Relaxed structures from a DFT study of the reaction SiH3CH3* → SiH2CH3* + H* on Si-terminated C54-TiSi2(111) precovered with 4.4 CH3CH(CH3)O per nm²

They can include metastable forms and reference structures, such as a clean host or a free molecule. Learned potentials proposed many of the starting structures, and made any amorphous part.

A slab (C18H42O6Si48Ti24), relaxed in rev-vdW-DF2 with the first 30 atoms held:
138
Lattice="11.8869 0 0 -3.2621 11.4608 0 0 0 25" pbc="T T F"
Si 0.07 2.651 6
Si 6.014 2.651 6
Si 2.945 6.471 6
Si 8.889 6.471 6
Si -0.123 10.292 6
Si 5.82 10.292 6
Si 3.042 1.896 6.934
Si 8.986 1.896 6.934
Si -0.026 5.716 6.934
Si 5.917 5.716 6.934
Si 2.849 9.536 6.934
Si 8.792 9.536 6.934
Ti 5.072 0.384 7.256
Ti 11.016 0.384 7.256
Ti 2.004 4.204 7.256
Ti 7.947 4.204 7.256
Ti -1.065 8.024 7.256
Ti 4.879 8.024 7.256
Ti -0.968 3.448 8.19
Ti 4.975 3.448 8.19
Ti 1.907 7.269 8.19
Ti 7.85 7.269 8.19
Ti -1.162 11.089 8.19
Ti 4.782 11.089 8.19
Si 1.062 1.936 8.512
Si 7.005 1.936 8.512
Si 3.937 5.757 8.512
Si 9.88 5.757 8.512
Si 0.868 9.577 8.512
Si 6.812 9.577 8.512
Si 3.994 1.2 9.437
Si 9.925 1.185 9.446
Si 0.918 5.023 9.45
Si 3.826 8.848 9.449
Si -2.118 8.852 9.449
Si 6.857 5.015 9.455
Si 8.87 3.439 9.703
Si 2.92 3.458 9.728
Si -0.143 7.274 9.707
Si 5.799 7.273 9.71
Si 2.733 11.081 9.735
Si 8.66 11.079 9.724
Si -0.052 2.734 10.548
Si 5.864 2.701 10.539
Si 2.815 6.466 10.546
Si 8.753 6.497 10.527
Si -0.185 10.348 10.687
Si 5.731 10.357 10.701
Ti 1.967 1.191 11.038
Ti 7.896 1.22 11.105
Ti -1.108 5.002 11.066
Ti 4.857 4.983 11.113
Ti 1.822 8.774 11.085
Ti 7.753 8.788 11.083
Ti 7.864 4.224 11.876
Ti -1.142 8.068 11.882
Ti 4.802 8.078 11.891
Ti 10.886 0.327 11.97
Ti 4.957 0.359 11.957
Ti 1.898 4.215 11.971
Si 3.966 2.711 12.198
Si 9.89 2.724 12.184
Si 0.776 6.499 12.211
Si 6.727 6.505 12.21
Si -2.167 10.338 12.166
Si 3.774 10.367 12.208
Si 0.384 2.233 12.84
Si 9.073 6.425 12.882
Si 3.119 6.485 12.903
Si 6.289 2.446 12.998
Si 0.137 9.466 13.531
Si 6.04 9.5 13.56
O 0.829 11.031 13.751
O 6.774 11.045 13.786
O 1.101 3.328 13.938
H 4.84 4.576 14.526
H 4.517 1.323 14.644
O 6.686 2.589 14.641
H 10.625 1.276 14.714
H -0.637 5.114 14.919
C 4.238 0.327 15.017
H 2.146 0.826 15.049
H -0.18 7 15.024
H 5.479 7.106 15.034
C 10.287 0.291 15.071
H 10.496 3.525 15.125
H 6.404 5.224 15.078
O 0.296 9.005 15.126
O 6.178 9.045 15.151
H -2.904 10.844 15.153
H 3.012 11.107 15.224
H 8.25 0.991 15.267
C 0.777 3.53 15.349
H -2.303 8.296 15.304
C 5.543 4.606 15.372
C -0.589 4.181 15.497
H 2.01 5.301 15.483
H 3.573 8.548 15.63
C 2.917 0.461 15.744
C 6.025 3.222 15.747
H 0.751 2.521 15.801
H 2.867 3.774 15.809
C -0.228 7.827 15.756
C 5.63 7.889 15.798
C 8.16 11.096 15.836
C 2.116 11.232 15.849
C 9.021 0.494 15.87
H 5.151 2.605 16.035
C 1.92 4.313 15.959
H 5.035 5.076 16.227
C -1.674 8.046 16.171
H -0.672 10.971 16.184
H 7.83 10.184 16.344
H 1.849 10.268 16.296
H 5.374 11.011 16.274
H 7.578 7.119 16.353
C 4.283 8.232 16.409
H -0.082 0.345 16.587
H 3.03 1.201 16.553
H 7.899 3.827 16.637
H -0.788 4.404 16.558
H 9.815 7.128 16.63
H 1.693 7.347 16.64
H 5.623 0.483 16.652
H 9.263 1.16 16.715
C 6.643 7.433 16.837
C 6.995 3.264 16.921
H 3.869 7.348 16.918
H -1.745 8.859 16.911
H 1.758 4.452 17.039
C 0.656 7.517 16.953
H 7.294 2.255 17.228
H 4.38 9.04 17.152
H 6.254 6.59 17.425
H 0.295 6.62 17.476
H 6.867 8.26 17.53
H 0.639 8.36 17.663
H 6.525 3.765 17.781
